DFT results

Crystal, Symmetry, System, Method, Remark, Result
monoclinic HgCd₃Mg₂S₆, #8, "Bi dopant on a S site (next to 3 Cd and 1 Mg), site fraction 1/18", SevenNet-l3i5 (machine-learned potential), -, substitution energy E_sub 2.78 eV
SrO3, Aea2, "(100) surface, 14.7 Å film", HSE12, -, conduction band minimum below the vacuum level 0.71 eV
monoclinic AgSbSe₃, #12, -, DFT (PBEsol), without LO-TO splitting, highest Γ-point phonon frequency 268 cm^-1
monoclinic Zn₃Ag₂Au₆, #12, -, vdW-DF2, doubtful: it includes the strain energy of another functional's geometry, ΔHf 0.03 eV atom⁻¹